Simulation summary

Crystal & System & Theory & Remark & Gain in theoretical tensile strength over the clean boundary (negative if weakened) [%] \\
\hline
P solute occupying a host-atom site in the Σ5 (310)/[001] symmetric tilt GB of fcc Cu & P boundary coverage Γ = 1/(0.20 nm²), extension normal to the boundary at 0 K with the in-plane lattice clamped, bicrystal with 40 sites, least width 3.6 Å and 12 Å between adjacent boundaries & RPBE & not checked against measurements & -27.7 \\